Simulation summary

At the GGA-PBEsol level, a CInZr2 MAX phase(11-20) slab (thickness t = 5.0 Å) shows a mean distance to the nearest neighbour of 2.406 Å, a distance between the film's outermost nuclei of 3.146 Å and a shortest distance between two atoms of 2.160 Å. At the PET-OMat-S+D3(BJ) (machine-learned potential) level, AsGa5P4 (I-4) shows an elastic constant C44 of 62.22 GPa, a Poisson's ratio (Hill average) of 0.244, a Vickers hardness (empirical estimate) of 7.260 GPa, a longitudinal speed of sound in a polycrystal of 5.685 km/s, a transverse speed of sound in a polycrystal of 3.307 km/s and an elastic Debye temperature of 398.0 K. According to GGA-PBE, GaSi5N8 (Pm) (close pair) has a lattice constant a of 7.757 Å, a lattice constant b of 5.913 Å, a lattice constant c of 7.817 Å and a shortest distance between the two Ga atoms of 2.957 Å. At the GGA-PBEsol level, Ge3Ni3PdSi (Pm) shows a formation energy of -0.43 eV per atom.